First-principles data

r2SCAN predicts that ordered Zr0.25Ti0.75N (Cmmm) has a compression modulus of 282 GPa.

r2SCAN predicts that Y2FeCo2 (Cmce) has a compression modulus of 87 GPa.

r2SCAN+rVV10 gives BiSiTe3 (P-31m) a compression modulus of 23 GPa.

r2SCAN+U gives BaSrNiWO6 (F-43m) a compression modulus of 150 GPa.

PBEsol predicts that spinel CuTi2S4 (Fd-3m) has a compression modulus of 108 GPa.

r2SCAN predicts that YIrSi (Pnma) has a compression modulus of 152 GPa.

r2SCAN predicts that HfMo2 (P63/mmc) has a compression modulus of 205 GPa.

r2SCAN predicts that pyrite-type ZnSe2 (Pa-3) has a compression modulus of 66 GPa.